{"formula": "Sc6WO12", "sg": "R-3, No. 148", "xc": "hybrid DFT (HSE06)", "enthalpy of formation [eV per atom]": -3.41, "lab value": "formation enthalpy = -6577.2 kJ/mol"}
{"formula": "Ti3Nb", "sg": "Pmmn, No. 59", "xc": "DFT (r2SCAN)", "enthalpy of formation [eV per atom]": 0.07}
{"formula": "SrHfN2", "sg": "P4/nmm, No. 129", "xc": "r2SCAN+rVV10", "enthalpy of formation [eV per atom]": -1.68}
{"formula": "NaMnAsO4", "sg": "Pnma", "xc": "r2SCAN+U", "enthalpy of formation [eV per atom]": -1.91}
{"formula": "Sc4Ga2O", "sg": "I4/mmm", "xc": "DFT-PBEsol", "enthalpy of formation [eV per atom]": -1.28}
{"formula": "zircon-type HfSiO4", "xc": "DFT (r2SCAN)", "enthalpy of formation [eV per atom]": -3.45, "lab value": "formation enthalpy = -2050.6 kJ/mol (hafnon (zircon structure), 298 K, drop solution calorimetry)"}
{"formula": "SrMn2F6", "sg": "P-31m, No. 162", "xc": "r2SCAN+U", "enthalpy of formation [eV per atom]": -3.35}
{"formula": "Ca3Sc4O9", "sg": "R32", "xc": "DFT (r2SCAN)", "enthalpy of formation [eV per atom]": -3.55}
{"formula": "ordered ZnGe0.5Si0.5P2", "sg": "I-4, No. 82", "xc": "hybrid DFT (HSE06)", "enthalpy of formation [eV per atom]": -0.34}
{"formula": "V7Zn", "sg": "R-3m", "xc": "DFT (r2SCAN)", "enthalpy of formation [eV per atom]": 0.00}
{"formula": "LuCuO2", "sg": "P63/mmc", "xc": "DFT (r2SCAN)", "enthalpy of formation [eV per atom]": -2.58}
{"formula": "Na2SnCl6", "sg": "Pnnm", "xc": "hybrid DFT (HSE06)", "enthalpy of formation [eV per atom]": -1.46}
{"formula": "Li4CrCl6F", "sg": "R3m, No. 160", "xc": "r2SCAN+U", "enthalpy of formation [eV per atom]": -2.01}
{"formula": "HoZrCo4", "sg": "F-43m", "xc": "DFT (r2SCAN)", "enthalpy of formation [eV per atom]": -0.16}
{"formula": "ThNiAg", "sg": "Cmcm, No. 63", "xc": "DFT (r2SCAN)", "enthalpy of formation [eV per atom]": -0.33}
{"formula": "HfMo2B2", "sg": "P4/mbm", "xc": "DFT (r2SCAN)", "enthalpy of formation [eV per atom]": -0.51}
{"formula": "Ni4SiB", "sg": "P21/m", "xc": "DFT (r2SCAN)", "enthalpy of formation [eV per atom]": -0.36}
{"formula": "CrV2Te4", "sg": "Cm, No. 8", "xc": "DFT (r2SCAN)", "enthalpy of formation [eV per atom]": -0.56}
{"formula": "tetragonal MoGe2", "xc": "DFT (r2SCAN)", "enthalpy of formation [eV per atom]": -0.10}
{"formula": "Ti2ZnB2", "sg": "Cmmm, No. 65", "xc": "DFT (r2SCAN)", "enthalpy of formation [eV per atom]": -0.77}
{"formula": "Mg3Nb6O11", "sg": "P-3m1", "xc": "r2SCAN+U", "enthalpy of formation [eV per atom]": -2.77}
{"formula": "Ca2LaGeN", "sg": "P4/mmm, No. 123", "xc": "DFT (r2SCAN)", "enthalpy of formation [eV per atom]": -1.07}
{"formula": "LaLuPt", "sg": "P4/nmm", "xc": "r2SCAN+D4", "enthalpy of formation [eV per atom]": -0.96}
{"formula": "CaMgO2", "sg": "R-3m, No. 166", "xc": "r2SCAN+U", "enthalpy of formation [eV per atom]": -3.08}
{"formula": "Ac2Ga2Te", "sg": "R-3m, No. 166", "xc": "rev-vdW-DF2", "enthalpy of formation [eV per atom]": -1.05}
{"formula": "Cu2Te3", "sg": "C2/m, No. 12", "xc": "r2SCAN+rVV10", "enthalpy of formation [eV per atom]": 0.00}
{"formula": "BaCu6As4", "sg": "I4/mmm, No. 139", "xc": "DFT (r2SCAN)", "enthalpy of formation [eV per atom]": -0.28}
{"formula": "Ba5In4Te4S7", "sg": "Imm2, No. 44", "xc": "HSE06+D3", "enthalpy of formation [eV per atom]": -1.54}
{"formula": "NdAg8Zn4", "sg": "I4/mmm, No. 139", "xc": "DFT (r2SCAN)", "enthalpy of formation [eV per atom]": -0.16}
{"formula": "Mg3TeSe2", "sg": "Immm, No. 71", "xc": "r2SCAN+rVV10", "enthalpy of formation [eV per atom]": -1.28}
{"formula": "Rb2Mn3O4", "sg": "Ibam, No. 72", "xc": "DFT (r2SCAN)", "enthalpy of formation [eV per atom]": -1.75}
{"formula": "CsCl-type MgPd", "sg": "Pm-3m", "xc": "DFT (r2SCAN)", "enthalpy of formation [eV per atom]": -0.72}